Calculated properties

r2SCAN+rVV10 predicts that the reaction Si-Si + NH3 → Si-NH2 + H-Si of one molecule with one Si-Si bond in Si₄₀O₇₀ model of amorphous SiOₓ with x = 1.75 (at one 2.3 Å bond picked for a low product, with the attacked Si bonded to 3 O and 1 Si, and the leaving Si to 3 O and 1 Si at angles of 110°, 110° and 111° to the bond, before the molecule comes) (remark: the glass is a bond-switching model) has a q_Bader(attacked Si) of 2.63 e and an atoms-in-molecules (AIM) net charge of the leaving silicon of 2.29 e.

ωB97X-D3(BJ) gives the reactant complex of the gas-phase protolysis Pt(CH3)CpF2 + HF → PtCpF3 + CH4 (singlet) a Pt-C internuclear distance for the bond broken in going from reactants to products of 2.04 Å, a Mayer bond index of the Pt-C bond that the reaction cleaves of 0.91, a H-F internuclear distance for the bond broken in going from reactants to products of 0.97 Å, a Mayer bond index of the H-F bond that the reaction cleaves of 0.84, a distance between the Pt and F atoms that become bonded in the reaction of 3.45 Å and a Mayer bond order of the new Pt–F bond made by the reaction of 0.04.

DFT (PBEsol) gives a perovskite (CaTiO₃)_8 cell with Nd occupying 2 of the Ca positions and 1 more left vacant (lowest arrangement found, stress-free, space group Pmm2, pseudocubic axes a ≤ b ≤ c, single domain at 0 K and fixed strain) (remark: the same calculation in r2SCAN+rVV10 missed its lab check; the perovskite cell's tilts and polarity may come from its cation order; the cell is polar, so this may be a frozen ferroelectric's response; r2SCAN+rVV10 overestimates undoped CaTiO3's permittivity) a dielectric constant along a between fields of ±1 MV/cm of 137, a dielectric polarisation induced along a by a 1 MV cm⁻¹ field of 12.03 μC/cm² and an energy storage density at 1 MV/cm along the a axis of 5.09 J/cm³.

r2SCAN molecular dynamics predicts that one impact of a neutral 50 eV Ar atom on hydroxylated monoclinic HfO₂(1̄11) with 2.3 singly coordinated and 2.3 bridging OH groups per nm² (incident along the normal, aimed at a point 0.1 Å from the highest Hf atom, on a line that passes 1.78 Å from O 0.7 Å below the top and 0.10 Å from Hf 1.7 Å below the top, slab at 0 K, at the moment of the greatest force on the projectile) (remark: the pseudopotentials make the closest collision's repulsion too high; one trajectory, not a mean) has a force F exerted on the projectile of 147.2 eV/Å, an instantaneous distance of the projectile from the nearest hafnium atom of 1.38 Å and a depth z of the projectile (z = 0 at the topmost host atom, z > 0 below) of 0.41 Å.

HSE06 on r2SCAN geometries predicts that an H atom (of a hydroxyl; nearest O at 1.018 and 1.55 Å; its O has In at 2.10 Å (which has 5 O), In at 2.23 Å (5 O), In at 2.36 Å (6 O)) at an O vacancy holding two H (charge +2; as one H on metal and a hydroxyl; the missing O was bonded to 2 In and 1 Zn; nearest metals Zn at 1.9 Å, In at 2.3 Å, In at 2.5 Å, Zn at 2.7 Å and In at 3.4 Å) in amorphous In-Zn-O with In:Zn = 5:1 (remark: such values missed their lab check, which had only other elements; a learned potential made the glass) has a C_Q(²H) of 0.153 MHz and an EFG tensor asymmetry of 0.08.

HSE06 on r2SCAN geometries gives an O atom (bonded to 3 In and 1 Ga; 3.12 Å from the defect) at an O vacancy holding one H (charge +1; as H on metal; the missing O was bonded to 2 In and 2 Zn; nearest metals Zn at 1.7 Å, Zn at 1.8 Å, In at 2.5 Å, In at 2.7 Å and Zn at 3.6 Å) in non-crystalline In–Ga–Zn oxide with [In]:[Ga]:[Zn] = 3:1:1 (remark: such values missed their lab check; a learned potential made the glass) a ¹⁷O C_Q of 4.64 MHz.

PBEsol on r2SCAN geometries gives Ga_{Ti} in Ti₂N [P4₂/mnm] (rich limits set by the pure elements or spontaneous vacancies, ignoring other compounds) (remark: not checked against measurements) a Ga impurity formation energy in the Ti-rich limit, referenced to bulk Ga of 3.10 eV and a Ga impurity formation energy in the N-rich limit, referenced to bulk Ga of 0.89 eV.

HSE06 ΔSCF on r2SCAN+rVV10 geometries predicts that a Cl atom (bonded to Ge of the surface) of the adsorbed product of the step TiCl4 → TiCl3* + Cl* on Ge(100)-p(2×2) (clean, buckled dimers) (coverage 0.78 per nm²) (remark: not checked against measurements; the product may have lower forms) has a Cl 2p3/2 binding energy shift relative to Cl bonded to Ti in gas-phase TiCl₄ of -3.13 eV.

binary-encounter-Bethe (BEB) theory on G0W0 levels//ωB97X-D3(BJ) predicts that gaseous Bi(SH)3 (name: tris(sulfanyl)bismuth) (remark: this method missed its lab check) has a peak electron-impact TICS of 18.4 Å².

HSE06 hybrid DFT gives I_{Se} in rhombohedral Bi₂Se₃ (on the 6c site with 3 Bi neighbours at a mean 2.85 Å, with the pure elements as reservoirs) (remark: not checked against measurements) a defect formation energy E^f for a mid-gap Fermi level of -0.10 eV, an equilibrium charge state for a mid-gap Fermi level of 1 e and a formation energy E_f of the defect with charge +1 for a Fermi level at the top of the valence band of -0.52 eV.

PBEsol on HSE06 geometries predicts that a vanadium-for-Zr substitution in monoclinic ZrO₂ (charge 0, spin 1/2, about C1 symmetry, nucleus: Zr with 7 O at 2.07 to 2.28 Å, 3.31 Å from the atom with the most spin) has a site spin magnetisation (Voronoi-cell integration) of 0.007 electrons.

binary-encounter-Bethe (BEB) theory on G0W0 levels//ωB97X-D3(BJ) gives gaseous VCp (name: (cyclopentadienyl)vanadium) (remark: not checked against measurements) a peak electron-impact TICS of 16.6 Å² and an energy of the electron-impact ionisation cross-section maximum of 68 eV.

HSE06 hybrid DFT gives a C_{Si}-Zn_{Si} pair in Si (in its lowest form at each charge) a relaxation volume at charge -2, Fermi level at the top of the valence band of -22.4 Å^3, an Ω_rel for q = -2 with EF at the conduction-band minimum of -16.7 Å^3, a biaxial strain coefficient of the formation energy ((001) plane, tensile strain positive) in charge state -2, Fermi energy at the valence-band maximum of 172 meV/%, a dE_f/dε for uniaxial stress ∥ [110] (ε > 0 in tension, q = -2, EF = E_VBM, min. over orientations) of 72 meV/% and a maximum strain derivative of the defect formation energy over orientations, uniaxial tension along [110], charge state -2, Fermi level at the VBM of 89 meV/%.

DFT (PBEsol) predicts that Zr/InP(110) (single adatom, bare surface) (remark: the same calculation in r2SCAN+rVV10 missed its lab check on barriers; the adatom is metastable, as it's lower once it enters or rearranges the surface; it may sink or react before it hops; it lies within the top layers, so is no ordinary adatom) has a surface migration energy by the hopping mechanism, easiest direction of 1.793 eV.

HSE06 hybrid DFT gives Rh on C's site in C [Fd-3m] (net spin 0 μB at charge +1 and 1 μB at charge 0) a ΔQ (+1/0) of 1.44 amu^½ Å and a largest single-atom relaxation between charge states +1 and 0 of 0.14 Å.

rev-vdW-DF2 gives dissociation of adsorbed Rh(hfac)(CO)₂ into adsorbed Rh(CF₃C(O)CC(CF₃)O)(CO)₂ and adsorbed H on Rh(211) carrying 11.2 preadsorbed B atoms per nm² (1.78 nm² cell, hfac: hexafluoroacetylacetonate) (remark: this method missed its lab check on clean surfaces' barriers; the surface itself rearranges; it binds differently on the clean surface) a transition-state energy relative to that on the clean surface, both referenced to the gas phase of 0.35 eV.

PBEsol on HSE06 geometries predicts that Ag on Si's site in 3C-SiC [F-43m] (3C polytype, charge +1, spin 1, about C3v symmetry) has a combined contribution of all silver atoms to the net spin magnetisation of 0.28 electrons, a combined contribution of all carbon atoms to the net spin magnetisation of 1.53 electrons and a combined contribution of all silicon atoms to the net spin magnetisation of 0.19 electrons.

r2SCAN+rVV10 gives the 8-formula-unit SrTiO₃ perovskite supercell with 1 Ca substituted for Sr and 1 Zr for Ti (one quasi-random cell, stress-free, space group P1) (remark: not checked against measurements) a fraction of O character at the top of the valence band of 0.98, a normalised weight w_Ti at the conduction band edge of 0.92 and a normalised weight w_O at the conduction band edge of 0.05.

r2SCAN ΔSCF on r2SCAN+rVV10 geometries gives a Mo atom (in Cl2Mo; bonded to 2 Cl, and to 4 Co of the surface) of the adsorbed product of the step MoCl3* → MoCl2* + Cl* (earlier: MoCl5 dissociates at its bond to Cl, then the fragment gives Cl to the face) on bare Co(0001) (coverage 1.19 per nm²) (remark: its lab check passed, but had no case like this; its calibration, in a metal, may not carry over; the product may have lower forms; about the mean of a spin-split line; may include a change of magnetic state; less sure for a transition metal in a compound) a Mo 3d5/2 core-level binding energy (CLBE, Fermi-level reference, aligned to one measured peak) of 227.78 eV.

r2SCAN with semicore states gives an O atom (bonded to 2 In and 2 Ga at 1.93 to 2.21 Å) in amorphous In-Ga oxide (In:Ga = 1:5) (defect-free, quenched sample 5) (remark: such values missed their lab check; a learned potential made the glass; the sign means little, as η is near 1) a ¹⁷O C_Q of 1.61 MHz.

rev-vdW-DF2 gives SiH4 adsorbed on Si-terminated IrSi(011) (axes b < a < c) precovered with 2.5 CH2CHCH2 per nm² (1.57 nm² cell) a d(Si–H) in the adsorbate of 1.49 Å.

r2SCAN meta-GGA predicts that interstitial Na in β-Si3N4 [P63/m] (charge +1) has a shortest Na–N distance around Na (×3) of 2.46 Å and a 4th to 6th shortest Na–N interatomic distance of 2.50 Å.

r2SCAN+rVV10 gives a single S adatom on the W(100) surface (remark: the slab's magnetism may be an artefact) a distance to the closest W atom at the transition state for the easiest surface hop of 2.35 Å, a height h at the TS of the most favorable hop, above the top atom of the clean surface of 1.88 Å, a Bader charge at the saddle point of the lowest-barrier hop of -0.89 e and a magnitude of the adatom's Hirshfeld magnetic moment (spin only) at the easiest hop's transition state of 0.00 μ_B.

r2SCAN with a full core hole gives an O atom (of a hydroxyl; neighbours Zn at 2.07 Å (which has 5 O), In at 2.23 Å (6 O), In at 2.30 Å (6 O); H at 0.986 Å; 0.99 Å from the defect) at interstitial H (charge +1; as a hydroxyl; nearest metals In at 2.3 Å, Zn at 2.5 Å, In at 2.6 Å, Zn at 3.0 Å and In at 3.1 Å) in amorphous In-Ga-Zn oxide (In:Ga:Zn = 2:1:3) (1 eV broadening, energy scale calibrated to ZnO's measured peak) (remark: not checked against measurements; a learned potential made the glass) a σ_peak (O K-edge absorption, 1st of 2 peaks) of 1.45 Mb and a σ_peak (O K-edge, 2nd of 2 peaks) of 1.15 Mb.

rev-vdW-DF2 gives the band of the Hf-O stretch of OH bonded to Hf (mixed with the motion of the slab's own bonds; the highest in wavenumber of 3 such; one mode per cell) at the reacting site before the step Hf-O-H* + GaMe3 → Hf-O-GaMe2* + CH4 (earlier: HfCl4 binds at O-H and loses Cl as HCl, then H2O replaces the grafted group's Cl with OH, releasing HCl (three times)) on (101) surface of α-cristobalite SiO₂ with 4.9 Q³ silanols/nm² (1.6 nm² cell) (remark: such values missed their lab check in r2SCAN+rVV10; less sure, as it couples to atoms that were held) a band position (harmonic approximation) of 685 cm^-1.

r2SCAN meta-GGA predicts that an O atom (bonded to 3 Ga; 3.43 Å from the defect) (the lower in shift of 2 such) at interstitial H (charge -1; as H on metal; nearest metals Ga at 1.7 Å, Ga at 1.8 Å, Ga at 2.6 Å, Ga at 2.9 Å and Ga at 3.2 Å) in glassy Ga₂O₃ (remark: not checked against measurements; a learned potential made the glass; usually not the lowest form at this charge; without the cell's charged background, about 0.2 eV higher per unit of positive charge; with the core hole its sign may differ) has an initial-state contribution to the O 1s binding energy shift from the average over O atoms in the defect-free film of -0.55 eV and an O 1s binding energy shift without final-state effects, relative to the same atom in the absence of the defect of -0.45 eV.

r2SCAN on r2SCAN+rVV10 geometries predicts that a Cl atom (bonded to Al of the surface) of reacted SiMe3Cl (split into C3H9Si (on O) and Cl (on Al)) on bare α-Al2O3(1-102) (coverage 0.82 per nm²) (remark: other products may be lower) has an atoms-in-molecules (AIM) charge on Cl in the ground state of -0.82 e, a final-state Bader charge of Cl, including the core-hole charge of 0.00 e and a gain in QTAIM electron population of the adsorbate due to the core hole (exaggerates the charge transfer) of 0.14.

r2SCAN+rVV10 gives a C atom (in C8H21HfO4; bonded to 2 H, O and C; C-O 1.45 Å, C-C 1.51 Å) of reacted Hf(OEt)4 (turned into C8H21HfO4 (with H from the slab, on Ru)) on Ru(0001) fully covered with fcc-site H (coverage 0.63 per nm²) (remark: other products may be lower) a d(C–H) of 1.09 Å and a z coordinate relative to the highest non-hydrogen atom of the slab without adsorbate of 3.6 Å.

r2SCAN meta-GGA gives interstitial O near the interface of amorphous HfO2 on amorphous InGaZnO4 (6.1 Å into the amorphous InGaZnO4 from interface 1, bonded to 1 In + 1 O + 1 Zn at charge 0, bonded to 3 Ga + 1 In at charge -2) (remark: one site in one model; the glass itself may hold the carrier; the same calculation in HSE06 missed its lab check) a (0/-2) charge transition level above the a-InGaZnO₄ VBM of 0.89 eV.

HISS predicts that a C vacancy near the interface of SiO2 on the polar faces of 4H-SiC (model 3) (5.8 Å into the 4H-SiC from interface 2, the C face, (000-1), of 4H-SiC against SiO2, at a site bonded to 4 Si) (remark: one site in one model; the same calculation in HSE06 missed its lab check) has a disproportionation energy U_eff for 2 D^q → D^(q+1) + D^(q−1), q = +1 of 0.12 eV, a disproportionation energy U_eff for 2 D^q → D^(q+1) + D^(q−1), q = 0 of 1.34 eV and a disproportionation energy U_eff for 2 D^q → D^(q+1) + D^(q−1), q = -1 of -0.08 eV.

transition-state theory on rev-vdW-DF2//r2SCAN+rVV10 gives the reaction H* + H* → H2(g) (recombinative desorption) at two bonded surface atoms (Ga-H and P-H) on otherwise clean GaP(110) (1.25 nm² cell) (remark: r2SCAN+rVV10 missed its lab check on barriers; a higher saddle may lie on the way) a barrier-crossing rate constant at 400 °C expressed as log10(k/s⁻¹) of 1.6, a barrier-crossing rate constant at 550 °C expressed as log10(k/s⁻¹) of 3.7 and a barrier-crossing rate constant at 700 °C expressed as log10(k/s⁻¹) of 5.2.

HISS predicts that interstitial silicon near the interface of SiO₂ on Si₃N₄ (1.8 Å into the amorphous SiO2 from interface 1, bonded to 1 N + 2 O + 1 Si at charge +2, bonded to 2 O + 2 Si at charge 0, Fermi level at the VBM of amorphous Si3N4, against Si) (remark: one site in one model; not checked against measurements) has a formation energy of the +1 charge state of 0.12 eV.